## InGa₃P₂Sb₂ [R3m, #160]
DFT-PBEsol results
shear modulus (Hill average): 31.96 GPa
Young's modulus (Hill average): 81.12 GPa
elastic constant C11: 103.8 GPa
elastic constant C12: 34.52 GPa
elastic constant C13: 30.96 GPa
elastic constant C33: 128.0 GPa

## KRb₂Cu₃AsP [R3m, #160]
DFT-r2SCAN results
mean electron mass: 0.48 electron masses